{"compound": "the gas-phase dissociative ionization e⁻ + MoI5 → MoI4 + I⁺ + 2 e⁻", "method": "PBE0-D3(BJ)//ωB97X-D3(BJ)", "remark": "not checked against measurements; includes a large, rough spin-orbit shift", "0 K thermochemical threshold energy [eV]": 11.10}
{"compound": "gas-phase dissociative electron attachment e⁻ + Mo(NtBu)Me → Mo(NtBu)⁻ + CH3", "method": "r2SCAN-D4//ωB97X-D3(BJ)", "remark": "not checked against measurements", "0 K thermochemical threshold energy [eV]": 2.11}
{"compound": "gas-phase dissociative ionization e⁻ + Ti(CH2SiMe3)Cl3 → Ti(CH2SiMe3)Cl2 + Cl⁺ + 2 e⁻", "method": "B2GP-PLYP-D3(BJ)//ωB97X-D3(BJ)", "remark": "not checked against measurements", "0 K thermochemical threshold energy [eV]": 17.26}
{"compound": "gas-phase dissociative ionization e⁻ + Ru(Me-amd)(CO) → Ru(CO) + Me-amd⁺ (rearranged) + 2 e⁻", "system": "Me-amd: N,N'-dimethylacetamidinato", "method": "r2SCAN-D4//ωB97X-D3(BJ)", "remark": "not checked against measurements", "0 K thermochemical threshold energy [eV]": 11.62}
{"compound": "dissociative attachment process e + MoSCl → S + MoCl⁻ in the gas phase", "method": "PBE0-D3(BJ)//ωB97X-D3(BJ)", "remark": "not checked against measurements; a ground state's spin is unsure", "0 K thermochemical threshold energy [eV]": 3.17}
{"compound": "reaction SiCl3(OAc)(g) + e⁻ → SiCl3⁻(g) + OAc(g)", "method": "B2GP-PLYP-D3(BJ)//ωB97X-D3(BJ)", "remark": "not checked against measurements", "0 K thermochemical threshold energy [eV]": 2.10}
{"compound": "dissociative attachment process e + SnCl3(NSi2H6) → Cl + SnCl2(NSi2H6)⁻ in the gas phase", "method": "ωB97M-V//ωB97X-D3(BJ)", "remark": "not checked against measurements", "0 K thermochemical threshold energy [eV]": -0.29}
{"compound": "gas-phase ion-pair formation e⁻ + ZnCpEt → ZnEt⁺ + Cp⁻ + e⁻", "method": "B2GP-PLYP-D3(BJ)//ωB97X-D3(BJ)", "remark": "not checked against measurements", "0 K thermochemical threshold energy [eV]": 8.15}
{"compound": "gas-phase dissociative electron attachment e⁻ + TaF4(OiPr) → TaF4 + OiPr⁻", "method": "r2SCAN-D4//ωB97X-D3(BJ)", "remark": "not checked against measurements", "0 K thermochemical threshold energy [eV]": 2.97}
{"compound": "the gas-phase dissociative ionization e⁻ + Ga(O)H → GaO + H⁺ + 2 e⁻", "method": "B2GP-PLYP-D3(BJ)//ωB97X-D3(BJ)", "remark": "not checked against measurements", "0 K thermochemical threshold energy [eV]": 16.75}
{"compound": "gas-phase dissociative electron attachment e⁻ + InH2(SiMe3) → InH(SiMe3) + H⁻", "method": "ωB97M-V//ωB97X-D3(BJ)", "remark": "not checked against measurements", "0 K thermochemical threshold energy [eV]": 2.23}
{"compound": "reaction Rh(NO)(g) + e⁻ → Rh⁻(g) + NO(g)", "method": "CCSD(T)//ωB97X-D3(BJ)", "remark": "not checked against measurements; some of this molecule's thresholds have a large triples correction; an atom's spin-orbit lowering may be too small", "0 K thermochemical threshold energy [eV]": 1.65}